First-principles data

- tetragonal perovskite lead titanate, Er substitutional on Ti: DD-RSH-CAM (remark: this charge state isn't settled) nearest-neighbour distance dNN of Er (neighbour: O), charge +1 2.15 angstrom, erbium displacement from the lattice site in the +1 charge state 0.06 angstrom, nearest-neighbour distance dNN of Er (neighbour: O), charge 0 2.16 angstrom, erbium displacement from the lattice site in the 0 charge state 0.01 angstrom, nearest-neighbour distance dNN of Er (neighbour: O), charge -1 2.10 angstrom, erbium displacement from the lattice site in the -1 charge state 0.10 angstrom